First-principles data

formula	symmetry	case	theory	remark	electron affinity [eV]	experiment
Ge5SiAsP5	-	neutral As-on-P antisite (site 3 of 5) in a sheet, supercell of 36 atoms	r2SCAN meta-GGA	doubtful	4.1	-
(100)-oriented tetragonal AlGa2As2Sb surface	I-4m2, No. 119	thickness t = 6.3 Å	PBE+D3(BJ)	-	4.7	-
3R-MoS2	R3m, No. 160	isolated sheet, number of layers: 5	r2SCAN+rVV10	doubtful	4.6	MoS2 (P63/mmc): electron affinity = 4 eV
rhombohedral GeI2	R-3m, No. 166	isolated sheet, number of layers: 3	PBE0@PBE	-	3.1	-
MgInAlO4	R3m	(11-20) surface, 5.0 Å film	PBE0	-	3.1	-
(11-20)-oriented wurtzite HgS surface	P63mc, No. 186	thickness t = 4.2 Å	DFT (PBE)	-	4.1	-
(0001)-oriented trigonal YOF surface	-	thickness t = 18.8 Å	DFT (PBEsol)	-	1.8	-
(110)-oriented chalcopyrite MgSiN2 surface	-	thickness t = 8.1 Å	PBE+D3(BJ)	-	2.9	-